Calculated properties

We ran GGA-PBEsol on AlGa2P3 [Cm] (at 2 GPa) and found that its harmonic average of the effective mass of holes over crystal directions is 0.316 m_0. When Cd2HgMgTe4 [R3m] (on the lattice of MgHgZn2Te4) is calculated with r2SCAN meta-GGA, the harmonic average of the effective mass of holes over crystal directions is 0.213 m_0. We ran rev-vdW-DF2 on InSbSSe2 [P3m1] (+1% uniaxial strain along [11-20]) and found that its harmonic average of the effective mass of holes over crystal directions is 0.452 m_0, its median energy of optical excitations is 2.847 eV, its strain energy Es is 0.434 meV per atom and its applied uniaxial stress (σ > 0 for tension) is 0.563 GPa. When Hg3Mg2BaO6 [C2/m] is calculated with v2-sregTM, the harmonic average of the effective mass of holes over crystal directions is 2.663 m_0. We ran r2SCAN+rVV10 on C5FeSe5 [C2/c] and found that its harmonic average of the effective mass of holes over crystal directions is 1.168 m_0. We ran r2SCAN meta-GGA on HfWO5 [C2/m] and found that its harmonic average of the effective mass of holes over crystal directions is 2.185 m_0. We ran MS-PBEl on MgB4 [Pnma] (+1.2% biaxial strain in the (001) plane) and found that its harmonic average of the effective mass of holes over crystal directions is 0.228 m_0, its strain energy Es is 2.334 meV per atom and its mean biaxial stress (tension positive) is 3.597 GPa. We ran mBJ on CdAg2SiS2Se2 [C2] (+0.8% biaxial strain in the (001) plane) and found that its harmonic average of the effective mass of holes over crystal directions is 1.288 m_0. We ran r2SCAN+D3(BJ) on C10H8BrNO2S [P-1] (remark: doubtful) and found that its harmonic average of the effective mass of holes over crystal directions is 2.720 m_0. We ran r2SCAN meta-GGA on V2AgScO7 [C2] and found that its harmonic average of the effective mass of holes over crystal directions is 2.512 m_0. When Pb3Sn2Se2Te3 [R-3m] is calculated with r2SCAN meta-GGA, the harmonic average of the effective mass of holes over crystal directions is 0.116 m_0. When CuAl5Se6S2 [R3m] is calculated with r2SCAN meta-GGA, the harmonic average of the effective mass of holes over crystal directions is 0.880 m_0. When SiGe [P-6m2] (+1.5% biaxial strain in the (10-10) plane) is calculated with GLLB-SC, the harmonic average of the effective mass of holes over crystal directions is 0.185 m_0. When AlCuTe2 [Ama2] is calculated with TASK, the harmonic average of the effective mass of holes over crystal directions is 0.361 m_0. When ZnPbTe2 [P3m1] is calculated with PBEsol+D3, the harmonic average of the effective mass of holes over crystal directions is 0.462 m_0. We ran GGA-PBEsol on InLiGeSe4 [I-4] and found that its harmonic average of the effective mass of holes over crystal directions is 0.370 m_0. When W3S2Se4 [P3m1] (+0.5% uniaxial strain along [11-20]) is calculated with HSE06+D3 (remark: doubtful), the harmonic average of the effective mass of holes over crystal directions is 0.809 m_0. When CuAgZnBr4 [P1] (P1 order with 67% unlike pairs) is calculated with GGA-PBEsol, the harmonic average of the effective mass of holes over crystal directions is 1.214 m_0 and the energy difference ΔE with respect to the P222 ordered configuration is 12.82 meV per atom. We ran GLLB-SC on ZnTe [P6422] (at 2 GPa) and found that its harmonic average of the effective mass of holes over crystal directions is 0.154 m_0. Experimentally, ZnTe (zincblende, F-43m) at ambient pressure has a hole mass of 0.65 m_e. We ran WC on Ba2SeH2 [I4/mmm] (+1.6% uniaxial strain along [100], other dimensions held) (remark: doubtful) and found that its harmonic average of the effective mass of holes over crystal directions is 2.010 m_0. We ran LAK on C2H4N2O2 [P21/c] (at 1.5 GPa) and found that its harmonic average of the effective mass of holes over crystal directions is 2.421 m_0. When GaAlN2 [P3m1] (+2.4% uniaxial strain along [0001]) is calculated with GGA-PBEsol, the harmonic average of the effective mass of holes over crystal directions is 0.561 m_0, the strain energy Es is 6.679 meV per atom and the applied uniaxial stress (σ > 0 for tension) is 8.320 GPa. When BiAuO2 [P63/mmc] is calculated with r2SCAN meta-GGA, the harmonic average of the effective mass of holes over crystal directions is 1.424 m_0 and the median energy of optical excitations is 5.487 eV. We ran r2SCAN+D3(BJ) on GeH3F2NOS [P-1] (at 0.5 GPa) (remark: doubtful) and found that its harmonic average of the effective mass of holes over crystal directions is 4.451 m_0.